Simulation summary

gas-phase reaction HfCp2Br2 → HfCp2Br + Br by ωB97M(2)//PBE0-D3(BJ) (remark: not checked against measurements) -> bond dissociation enthalpy at 298 K 387.8 kJ/mol